Calculations on the (111) surface of VNi12CuZn2 (I4/mmm) with RPBE yield an adsorption energy of NH by RPBE of -0.61 eV, an adsorption energy of NH2 by RPBE of -0.52 eV and an adsorption energy of NH less that of NH2 by RPBE of -0.09 eV. Calculations on the (101) facet of orthorhombic Co1 Sc1 Si1 (Pnma) with RPBE yield an adsorption energy of NH by RPBE of -0.83 eV, an adsorption energy of NH2 by RPBE of -1.04 eV and an adsorption energy of NH less that of NH2 by RPBE of 0.21 eV.